First-principles data

Ga5InNP4As [R3] was studied in GGA-PBEsol, where its elastic constant C44 equals 40.48 GPa, its highest zone-centre vibration of the computed cell equals 503.5 cm⁻¹, its energy of mixing from In6NP4As and Ga6NP4As in the R3 structure equals 3.346 meV/atom, its Poisson's ratio (Hill average) equals 0.262, its Vickers hardness (empirical estimate) equals 7.406 GPa and its longitudinal speed of sound in a polycrystal equals 5.635 km/s. Within PET-OMat-S (machine-learned potential), Zr4InAl intermetallic [P-6m2] is found to have an elastic constant C44 of 50.12 GPa, a Poisson's ratio (Hill average) of 0.285, a longitudinal speed of sound in a polycrystal of 5.057 km/s, a transverse speed of sound in a polycrystal of 2.772 km/s and an elastic Debye temperature of 330.3 K.